Simulation summary

[HSE06 hybrid DFT] adatom of H on the S face on free-standing monolayer MoSSe (Janus 2H) (remark: such sites, shapes and spins missed their lab check): total spin moment, charge state +1 = 0.0 μB, separation between the H atom and its closest neighbour, S, for q = +1 = 1.35 Å, vertical distance of H above the outermost atomic plane, charge +1 = 1.26 Å, Bader net charge on hydrogen in charge state +1 = 0.10 e, total spin moment, charge state 0 = 1 μB, separation between the H atom and its closest neighbour, S, for q = 0 = 1.38 Å
[HSE06 hybrid DFT] H interstitial near the Si(110) interface with SiO2, 1.5 Å into the Si from interface 1, bonded to 2 Si at charge +1, bonded to 1 Si at charge -1 (remark: one site in one model; its depth differs with its charge): net spin polarization N↑ − N↓ in charge state -1 = 0.00 μB, H–Si bond length, the shortest bond of the H atom, in charge state -1 = 1.728 Å, IAO atomic charge of H for the defect in charge state -1 = -0.27 e